crystal  symmetry  method  result
Mg₄Ag₃  R-3  r2SCAN  interband ε2 (0.5 eV) 34; interband ε2 (0.75 eV) 17; interband ε2 (1 eV) 10; interband ε2 (1.25 eV) 12; interband ε2 (1.5 eV) 16; interband ε2 (2 eV) 26
Sc₂CoIr  P4/mmm  r2SCAN  bulk modulus 140 GPa
Cs₂Mg₃Te₄  Ibam  r²SCAN+rVV10  formation energy -1.23 eV per atom
C₁₀H₁₀Cl₂N₂Si  P-1  r²SCAN+rVV10  field gradient Vzz (Si) 7.13 ×10²¹ V/m²; field gradient's asymmetry (Si) 0.73
FrSiH3  Pnma  r2SCAN  nearest neighbours (Si–H) 1.53 Å; nearest neighbours (Fr–H) 3.18 Å
La2Pd3CuP4  P-4m2  r2SCAN  unscreened plasma energy of free electrons 3.48 eV; least unscreened plasma energy over polarisations 2.50 eV; lowest plasmon 15.95 eV; sunlight absorbed by an opaque piece 49 %; daylight through a 10 nm film 32 %; width of hyperbolic range 0.00 eV
YCoF5  C2/c  r²SCAN+U shifted to the HSE06 gap  refractive index at 589 nm (along b) 1.47; refractive index at 589 nm (along c) 1.47; refractive index at 589 nm (perpendicular to the bc plane) 1.50
AgFeF4  Cmcm  HSE06  computed least direct gap 3.35 eV
RbUO₃Cl  P2₁/m  r2SCAN  electron mass (along b) 7.8 m_e
LaAs₂P₃  P2₁/m  r2SCAN  elastic constant (C11) 68.7 GPa; elastic constant (C12) 33.4 GPa; elastic constant (C13) 40.2 GPa; elastic constant (C22) 163 GPa; elastic constant (C23) 21.5 GPa; elastic constant (C33) 123 GPa
Y₂HfO₅  C2/c  r2SCAN  formation energy -3.81 eV per atom
YRh₃P₂  C2/m  r2SCAN  nearest neighbours (Rh–P) 2.25 Å; nearest neighbours (Y–P) 2.92 Å; nearest neighbours (Y–Rh) 2.98 Å